Calculated properties

Formula, Space group, Case, Functional, Remark, Result
amorphous SiO2 with 4.1 OH per nm², -, "reaction [CH3O3S]* + Hf(NMe2)4 → NMe2* + [CH3O3S]Hf(NMe2)3 (Hf(NMe2)4 = tetrakis(dimethylamido)hafnium) at a full inhibitor layer of methanesulfonic acid (bound by MeSO3H + OH* → CH3SO3* + H2O; 3.4 per nm²), 1.45 nm² cell, gas at 10 Pa", transition-state theory on optB88-vdW//r2SCAN+rVV10, not checked against measurements; one patch of a glass that a learned potential made; the separated products may be too high; the slab has a lower form; with estimated vibrations, Arrhenius activation energy of desorption of the gaseous product (250 °C) 1.15 eV; log10 of the rate constant of desorption of the gaseous product in s⁻¹ (250 °C) 10.0
Al₃O₃N (amorphous), -, "reaction Al-O + H2O → Al-OH + H-O of one molecule with one Al-O bond, one site selected as typical, initial bond length 1.72 Å, attacked Al linked to 3 O and 1 N, leaving-group O to 3 Al at 109° and 144° to the bond being broken", PBE0-D3(BJ) on r2SCAN+rVV10 geometries, the same calculation in r2SCAN+rVV10 missed its lab check on reaction energies; a learned potential made the glass; other bonds change too; the search is unsure in glasses with a metal; the attacked bond doesn't fully break; includes a lasting rearrangement of the glass, "reaction energy (from the free gas and the empty glass, negative if favourable) 0.84 eV"
β-N₄Si₃, -, "N antisite on the Si site (N_Si), charge 0, spin 1/2, about C1 symmetry, nucleus: Si with 4 N at 1.71 to 1.83 Å, 3.0 Å from the atom with the most spin", HSE06, the isotropic part lacks core polarization, principal ²⁹Si hyperfine value (smallest in size) -10.5 MHz; principal ²⁹Si hyperfine value (middle in size) -10.6 MHz; principal ²⁹Si hyperfine value (largest in size) -15.2 MHz
gaseous BH2(SMe)⁺, -, "doublet, cation of: (methanethiolato)borane", ωB97X-D3(BJ), -, zero-point energy 1.569 eV; lowest harmonic wavenumber 36 cm-1; highest harmonic wavenumber 3202 cm-1
amorphous In-Ga-Zn oxide (In:Ga:Zn = 1:1:2), -, "O atom (bonded to 2 In and 2 Zn at 1.88 to 2.17 Å), defect-free, quenched sample 3", LAK on r2SCAN geometries, such values missed their lab check; a learned potential made the glass, quadrupole coupling C_Q of ¹⁷O -2.08 MHz
Al(CH₂CHCH₂)I₂ adsorbate on the Al/Ir-terminated IrAl(110) facet, -, -, RPBE//rev-vdW-DF2, the same calculation in rev-vdW-DF2 missed its lab check, "adsorption energy (negative if bound) -1.94 eV; formation energy (against Al(s), CH4(g), HI(g) and H2(g)) -0.12 eV"
C at the asymmetric 52.2° grain boundary (3 -4 0)/(2 -11 10) (Σ75) in CsCl-type RuAl, -, "lowest arrangement found, 1.5 solute atoms per nm²", r²SCAN, -, shortest C-Ru distance 1.94 Å; mean Bader charge of the C solute atoms -1.39 e; mean Voronoi volume of the C solute atoms 8.5 Å³
pristine α-Al₂O₃(0001), -, "ordered monolayer of the thiol C6HF5S (R-SH → RS* + H*, R = pentafluorophenyl, H* on a surface anion), packing density 3.41 molecules/nm², 2 per supercell", rev-vdW-DF2, this kind of calculation missed its lab check; such tilts were far too large, mean tilt of the tails from the surface normal 58 degrees
monoclinic HfO2, P21/c, "Hg on Hf's site, net spin 0 μB at charge +2 and 1 μB at charge +1", HISS, such values missed their lab check, vertical emission energy if radiative (electron capture at charge +2) 3.89 eV; vertical photoionization energy (electron release from charge +1) 6.47 eV
non-crystalline In-Zn oxide of metal composition In:Zn = 1:1, -, "O atom (neighbours Zn at 1.97 Å (which has 4 O), Zn at 1.99 Å (5 O), In at 2.21 Å (6 O), In at 2.29 Å (6 O); 2.65 Å from the defect) at interstitial H (charge 0; as H on metal; nearest metals Zn at 1.8 Å, Zn at 1.8 Å, Zn at 2.9 Å, Zn at 3.1 Å and In at 3.6 Å)", HSE06 on r2SCAN geometries, a learned potential made the glass; this form is never the stable one in HSE06, isotropic ¹⁷O hyperfine coupling -15.8 MHz; principal ¹⁷O hyperfine value (smallest in size) -3.8 MHz; principal ¹⁷O hyperfine value (middle in size) -3.9 MHz; principal ¹⁷O hyperfine value (largest in size) -39.7 MHz
ClF₃ adsorbate on non-crystalline InGaZnO₄ with an areal density of 6.9 OH groups per nm², -, "adsorbed without dissociation, 0.86/nm²", HSE06-D3//r2SCAN+rVV10, "not checked against measurements; one small patch, and a learned potential made the glass; the surface is metastable, as it has a lower form; at best metastable, as a reacted form is lower in r2SCAN+rVV10", adsorption energy (negative if bound) -0.88 eV
Si(100)-(2×1):H with one H on each dimer atom, -, "etch step (*Si)2(*SiH)Si(OH) + HF(g) → (*Si)2SiF(OH) + *SiH2 (HF breaking the Si-Si dimer bond), periodic surface cell, 1.18 nm² in area", ωB97M-V//r2SCAN+rVV10, not checked against measurements, adsorption energy before reaction (negative if bound) -0.52 eV; reaction energy (from the separated reactants to the product) -1.66 eV
gas-phase reaction Ir(thd)(C2H4)2 + H2 → IrH(C2H4)2 + Hthd, -, "thd: 2,2,6,6-tetramethyl-3,5-heptanedionato", transition-state theory on ωB97M-V//PBE0-D3(BJ), not checked against measurements; the saddle lies below the separated products; oxidative addition wasn't searched, log10 of the rate per molecule in s⁻¹ under 100 Pa of the co-reactant (200 °C) -9.1; log10 of the rate per molecule in s⁻¹ under 100 Pa of the co-reactant (300 °C) -6.7; log10 of the rate per molecule in s⁻¹ under 100 Pa of the co-reactant (400 °C) -5.0
scission of surface-bound Mo(CO)₆ into surface-bound Mo(CO)₅ and CO on Mo(110) predosed with O to 4.6 atoms/nm², -, slab area 1.75 × 10⁻¹⁴ cm² per cell, r2SCAN+rVV10//rev-vdW-DF2, the same calculation in rev-vdW-DF2 missed its lab check on clean surfaces' barriers, "activation barrier from the adsorbed reactant 0.25 eV; energy of the transition state relative to the gas-phase reactant -4.50 eV; energy of the transition state less that on the clean surface, both relative to the gas 0.65 eV"
freestanding (100)-oriented tetragonal Hf₀.₅Zr₀.₅O₂ (P42/nmc) thin film with a thickness of 6 cation layers, -, "3.6 x 3.6 x 5.2 Å reference cell for hkl, interleaved Hf and Zr planes, uncovered surfaces", r2SCAN on r2SCAN+rVV10 geometries, not checked against measurements, energy of the crystal that it was cut from relative to the bulk monoclinic (P21/c) phase 113.7 meV per cation
wurtzite AlN alloyed with Si at 4.17% of the metal sites and C at 4.17% of the non-metal sites, -, "relaxed lattice parameters and positions (zero stress), one Al₄₆Si₂C₂N₄₆ SQS, no configurational averaging", LDA, the same calculation in r2SCAN+rVV10 missed its lab check, electromechanical coupling kt² 7.9 %
polar orthorhombic (Pca21) ZrO2 with C on 6.25% of the cation sites, -, "stress-free, one quasi-random Zr30C2O64 cell, single domain, axis 1 the long one and 3 along the polarization as counted from fluorite", LDA, not checked against measurements, elastic constant C11 361 GPa; elastic constant C22 359 GPa; elastic constant C33 370 GPa; elastic constant C23 130 GPa; elastic constant C13 127 GPa; elastic constant C12 143 GPa
bare ruthenium(0001), -, "reaction HfCl4 → HfCl3* + Cl* at a full inhibitor layer of C6H6 (bound by C6H6 → C6H6*; 2.5 per nm²), 1.57 nm² of surface per supercell", rev-vdW-DF2//r2SCAN+rVV10, "not checked against measurements; the inhibitors move aside, over an unknown barrier", "transition-state energy (relative to the separated reactants) 0.41 eV; activation barrier (from the adsorbed state) 0.85 eV; shift of the transition-state energy by the inhibitor (inhibited less uninhibited surface, each at its best site) 2.73 eV; reaction energy (from the separated reactants to the adsorbed products) -0.03 eV"
C3≡Si• dangling bond near the SiO₂/4H-SiC(1-100) interface, -, "0.3 Å into the 4H-SiC from interface 2, total charge 0, reaction: Si• + H2 → Si-H + H", r²SCAN, "one path at one site in one model; the end was held apart, and is no minimum; a doubtful saddle; no saddle lies above both ends; only H's modes are counted; the same calculation in HSE06 missed its lab check", zero-point correction to the forward barrier (with hydrogen) -0.081 eV; zero-point correction to the forward barrier (with deuterium) -0.058 eV; zero-point correction to the reverse barrier (with hydrogen) 0.000 eV; zero-point correction to the reverse barrier (with deuterium) 0.000 eV; zero-point correction to the reaction energy (with hydrogen) -0.081 eV; zero-point correction to the reaction energy (with deuterium) -0.058 eV
the gas-phase reaction TiCl3(OSiH3) → TiCl3 + OSiH3, -, -, CCSD(T)//PBE0-D3(BJ), not checked against measurements, bond dissociation enthalpy at 298 K 470.6 kJ/mol
12.5 cation% Si-substituted m-phase ZrO₂ (P21/c) with sequential dopant filling of contiguous cation layers stacked along the a direction of the polar phase, -, "Zr₂₈Si₄O₆₄ periodic cell, no epitaxial constraint, relaxed lattice", HSE06, not checked against measurements, shortest edge of the pseudocubic cell 5.099 Å; middle edge of the pseudocubic cell 5.150 Å; longest edge of the pseudocubic cell 5.311 Å
gas-phase dissociation NHCl2⁻ (in loosely held pieces) → NCl2⁻ (as loosely held pieces) + H, -, -, ωB97M-V//ωB97X-D3(BJ), not checked against measurements, dissociation energy at 0 K 3.55 eV
the reaction CH3CH2CH2CH* → CH3CH2CH2C* + H* on Si-terminated TiSi(210) (axes b < c < a), -, -, r2SCAN+rVV10//rev-vdW-DF2, the same calculation in rev-vdW-DF2 missed its lab check, activation barrier from the adsorbed reactant 0.99 eV
COH on Si-terminated tetragonal MoSi₂(112), -, -, rev-vdW-DF2, -, shortest bond from adsorbate C to surface Si 1.85 Å; shortest bond from adsorbate C to surface Mo 2.37 Å; C-O bond length within the adsorbate 1.38 Å; O-H bond length within the adsorbate 0.98 Å